First-principles data

compound & space group & case & method & remark & result \\
\hline
SnGeAs2 & I-42d & - & PBE & doubtful: it includes the strain energy of another functional's geometry & formation enthalpy 0.15 eV per atom \\
GeSi₄ & Imma, orthorhombic & same cell size and shape as SnSi₄ & PBE & doubtful & electron band mass 0.28 m_0 \\